ScMoC₂ (P6₃/mmc, hexagonal); DFT-PBEsol; lowest plasma frequency of any direction 2.94 eV; highest plasma frequency of any direction 4.91 eV; root-mean-square Fermi velocity 3.31 10⁵ m/s; resistivity times mean free path 9.3 10⁻¹⁶ Ω m²; resistivity times mean free path, along the best axis 7.2 10⁻¹⁶ Ω m²; resistivity times mean free path, along the worst axis 22.5 10⁻¹⁶ Ω m²
CaPd₂Si₂ (I4/mmm, tetragonal); DFT (r2SCAN); lowest plasma frequency of any direction 5.17 eV; highest plasma frequency of any direction 5.54 eV; root-mean-square Fermi velocity 6.07 10⁵ m/s; resistivity times mean free path 11.2 10⁻¹⁶ Ω m²; resistivity times mean free path, along the best axis 11.0 10⁻¹⁶ Ω m²; resistivity times mean free path, along the worst axis 11.6 10⁻¹⁶ Ω m²